[r²SCAN] zinc solute at the Σ5 (210)[001] coincidence-site-lattice symmetric tilt boundary in bcc molybdenum, lowest-energy site, one solute atom per 0.89 nm²: distance between the zinc solute and its closest molybdenum neighbor = 2.52 Å, q_Bader of the Zn solute = -0.38 e, Voronoi polyhedral volume of the Zn solute atom = 14.9 Å³